DFT results

* a-InGaZnO (In:Ga:Zn = 4:1:1), O atom (neighbours Zn at 2.02 Å (which has 4 O), In at 2.16 Å (5 O), In at 2.16 Å (6 O), In at 2.39 Å (7 O)), non-defective cell, melt-quench realization 6: HSE06 ΔSCF on r2SCAN geometries (remark: not checked against measurements; a learned potential made the glass) E_B(O 1s) − ⟨E_B(O 1s, defect-free film)⟩ -0.29 eV